Simulation summary

DFT (PBEsol) gives copper-site iron (site 1 of 3) in La2NiCu3Si4 (lanthanum nickel copper silicide) in P-4m2, No. 115 (1 in 9) a unit-cell edge length a of 4.097 angstrom, a cell length c of 9.724 angstrom, an avg. dopant–NN distance (4 neighbors) of 2.288 angstrom and a relative change in volume per atom of -0.391 %.
DFT (r2SCAN) gives W substituting for Ni in V3Ni in Pm-3n (1 in 8) a unit-cell edge length a of 4.669 angstrom, an avg. dopant–NN distance (12 neighbors) of 2.650 angstrom and a relative change in volume per atom of 1.825 %.
DFT (r2SCAN) predicts that tellurium-site sodium in alpha-TeO2 in P41212, No. 92 (25% Na) has a unit-cell edge length a of 4.909 angstrom, a cell length c of 6.724 angstrom, an avg. dopant–NN distance (4 neighbors) of 2.308 angstrom and a relative change in volume per atom of -10.90 %.
DFT (PBEsol) gives the Co-Zn compound Co3Zn in R-3m, No. 166 a unit-cell edge length a of 2.501 angstrom, a cell length c of 24.30 angstrom, a ρ of 9.169 g cm⁻³, an average nearest-neighbor distance of 2.439 angstrom and a closest atom–atom distance of 2.419 angstrom.